DFT results

DFT (LDA) predicts that Na₂HCl (R-3m) has a ΔH_f of -1.20 eV atom⁻¹.